DFT results

Zn2Cd2SSe2Te (P1); DFT-LDA (remark: doubtful: it includes the strain energy of another functional's geometry); formation enthalpy -0.6 eV per atom
LuAlSi (Cmcm); r2SCAN meta-GGA; formation enthalpy -0.6 eV per atom
Na2AuCuSe2 (C2/m); r2SCAN meta-GGA; formation enthalpy -0.7 eV per atom
K3HfZr2Te6 (Cm); MACE-MPA-0 (machine-learned potential); formation enthalpy -1.0 eV per atom
CdInAlSe3Te (P1); PET-OMat-S (machine-learned potential); formation enthalpy -0.6 eV per atom
SrBaPCl (P3m1); DFT (PBEsol); formation enthalpy -1.6 eV per atom
TaAu4 (C2/m); DFT (PBEsol); formation enthalpy 0.0 eV per atom
Na3HF2 (Immm); DFT-LDA; formation enthalpy -2.0 eV per atom
HfIrRhIn (I-4m2); rSCAN; formation enthalpy -0.8 eV per atom
Ba2HgO2Cl2 (C2/m); r2SCAN meta-GGA; formation enthalpy -2.3 eV per atom
ZrTiNi2Ge4 (P4mm); MACE-MPA-0 (machine-learned potential); formation enthalpy -0.5 eV per atom
CaSnS2 (P4/nmm), starting from the P21/m structure; vdW-DF3-opt2; formation enthalpy -1.4 eV per atom
Cd6S5Se (P31m); r2SCAN meta-GGA; formation enthalpy -0.8 eV per atom
Ti6AuPd (Pm-3); HSE06 hybrid DFT; formation enthalpy -0.4 eV per atom
Al2Si2S5O (Cm); DFT (PBEsol); formation enthalpy -1.1 eV per atom
Mg3Hf2 (R-3m); SevenNet-l3i5 (machine-learned potential); formation enthalpy 0.0 eV per atom
Zn7SeTe6 (R3m); DFT-LDA; formation enthalpy -0.4 eV per atom
Zn3InAlS6 (R3); DFT (PBEsol); formation enthalpy -0.8 eV per atom
tantalum digermanide (Fddd); DFT (PBEsol); formation enthalpy -0.3 eV per atom
ordered Cd0.5Hg0.5Se (Cm); DFT-LDA; formation enthalpy -0.4 eV per atom
RbCdSbBr3Cl3 (P1); PET-OMAD-S (machine-learned potential); formation enthalpy -1.2 eV per atom
Rh2B (Pnnm); r2SCAN meta-GGA; formation enthalpy -0.3 eV per atom
Ca2PI (R3m); r²SCAN+D3(BJ) (remark: doubtful: it includes the strain energy of another functional's geometry); formation enthalpy -1.7 eV per atom
OsOI2 (Immm); r²SCAN+D3(BJ); formation enthalpy -0.5 eV per atom
LiNbPtZn (F-43m); PET-OMat-S (machine-learned potential); formation enthalpy -0.5 eV per atom
CaCrMnP2 (I-4m2); r2SCAN meta-GGA (remark: doubtful: it relaxed to a cell whose proportions differ from the given one's by over 8%); formation enthalpy -0.8 eV per atom
scandium aluminate (R3c); r2SCAN meta-GGA; formation enthalpy -3.5 eV per atom
Rb2CdFCl3 (Immm); r²SCAN+D3(BJ); formation enthalpy -2.2 eV per atom
indium vanadate (I41/a); r2SCAN meta-GGA; formation enthalpy -2.2 eV per atom
Pb3HgSn2S6 (C2/m); DFT (PBEsol); formation enthalpy -0.4 eV per atom
ScAuF6 (R-3); HSE06 hybrid DFT; formation enthalpy -2.3 eV per atom
SrAu3Ga2 (P6/mmm); DFT (PBEsol); formation enthalpy -0.5 eV per atom